AuAg6 (11-20) [R-3], 7.6 Å film by DFT-PBE (remark: doubtful: it includes the strain energy of another functional's geometry) → γ_surf 0.84 J m-2
Mo2WSe3Te3, isolated sheet by DFT-PBE (remark: doubtful: it includes the strain energy of another functional's geometry) → enthalpy of mixing from the two-dimensional end members WSeTe and MoSeTe of the same structure type -1.818 meV per atom
orthorhombic ZnGeN2 (100) [Pna21], 13.8 Å film by PET-OMAD-S (machine-learned potential) → γ_surf 1.69 J m-2
tetragonal SnO, isolated sheet, 1 layer by SevenNet-l3i5 (machine-learned potential) (remark: doubtful: it includes the strain energy of another functional's geometry) → formation energy from the elements -1.26 eV/atom